Calculated properties

Q: What does PBEsol+D3(BJ) give for Ca6Cd2N (space group #225)?
A: The calculated band-gap energy is 0.0 eV.

Q: What does DFT (PBEsol) give for HfCuSn (space group #189)?
A: The calculated band-gap energy is 0.0 eV.

Q: What does BEEF-vdW give for Au2CdGeTe4 (space group #38)?
A: The density of electronic states g(E) within roughly 0.2 eV on either side of the Fermi level is 0.515 states/eV per atom.

Task: estimate the r2SCAN meta-GGA result for CsInS2 (space group R-3m).
Answer: E_f -1.1 eV per atom

Q: What does r2SCAN meta-GGA give for ScPdNiGa (space group #216)?
A: The E_f is -0.7 eV per atom.

Q: What does DFT-LDA give for TaTiSi3C5 (space group #8) (remark: doubtful: it includes the strain energy of another functional's geometry)?
A: The E_f is 0.0 eV per atom.

Q: What does DFT-LDA give for MnSe (space group #194) (remark: not the ground state)?
A: The E_f is -0.2 eV per atom.
Measurements on MnSe (α, Fm-3m) find a formation enthalpy of -174.2 kJ/mol (298.15 K, weighted average of high-temperature measurements, vapour pressure and emf).

Task: estimate the DFT (PBEsol) result for ScNi6Zn (space group #187).
Answer: density of electronic states g(E) within roughly 0.2 eV on either side of the Fermi level 1.002 states/eV per atom, spin polarization around the Fermi energy -50.42 % and maximum spin magnetic moment on a single atom 0.272 Bohr magnetons